harmonic transition-state theory on r²SCAN+rVV10//rev-vdW-DF2 gives N2H4* → 2 NH2* on acac-precovered Ru(0001) (1.9 acac/nm²) (1.59 nm² cell, acac: acetylacetonate) (remark: the same calculation in rev-vdW-DF2 missed its lab check on clean surfaces' barriers) a log10 of the forward rate coefficient in s⁻¹ at 200 °C of 6.3, a log10 of the forward rate coefficient in s⁻¹ at 300 °C of 7.6, a log10 of the forward rate coefficient in s⁻¹ at 400 °C of 8.5 and a log10 of the backward rate constant in site⁻¹ s⁻¹ at 300 °C and unit coverages of -3.4. harmonic transition-state theory on optB88-vdW//rev-vdW-DF2 gives *Mo(OH) → *MoO + *H over Mo(110) (remark: the same calculation in rev-vdW-DF2 missed its lab check on barriers) a log10 of the forward rate coefficient in s⁻¹ at 200 °C of 6.9, a log10 of the forward rate coefficient in s⁻¹ at 300 °C of 7.9, a log10 of the forward rate coefficient in s⁻¹ at 400 °C of 8.7 and a log10 of the backward rate constant in site⁻¹ s⁻¹ at 300 °C and unit coverages of -1.5.